First-principles data

Within r2SCAN+D4, O4 Sb1 Ta1 (space group C2/c) is found to have a total magnetic moment per atom of 0.00 μB/atom. Within DFT-r2SCAN, LiTl2VO4 (space group I-4) is found to have a density of 6.94 g/cm^3, an energy relative to competing phases of 46 meV per atom and a cohesion energy of 4.65 eV per atom. LiVSb2O7 (space group P-1) was studied in r2SCAN+U, where its highest magnetic moment on any atom equals 1.50 μ_B, its Js equals 0.00 T and its magnetic energy difference ΔE = E_other − EFM (lowest-energy other order) equals -31.2 meV per magnetic atom. Within DFT-r2SCAN, Sr2FeTiO6 (space group R-3m) is found to have a formation energy per atom of -2.84 eV per atom. Ge1 K1 Nd1 S4 (space group P2₁) was studied in HSEsol, where its volume per atom equals 25.9 A^3/atom. Within DFT-r2SCAN, Au3 Cs4 F13 (space group C2) is found to have a total magnetic moment per atom of 0.00 μB/atom. Within DFT-r2SCAN, Na3 Ni1 O5 Sb1 (space group C2/m) is found to have a calculated energy band gap of 2.27 eV. Within r2SCAN+rVV10, Br7 Cl1 Nb1 Si1 (space group C2/m) is found to have a formation energy per atom of -1.02 eV per atom. Within DFT-r2SCAN, As2 Pd4 Rb1 (space group R3̄m) is found to have a volume per atom of 20.9 A^3/atom. O15 Se7 Sr1 (space group Pc) was studied in r2SCAN+rVV10, where its total magnetic moment per atom equals 0.00 μB/atom. Hg1 Pb4 S5 (space group Amm2) was studied in r2SCAN+rVV10, where its volume per atom equals 26.1 A^3/atom. Within r2SCAN+U, Mg4Co2TiO8 (space group I4/mmm) is found to have a volume per atom of 10.1 A^3/atom.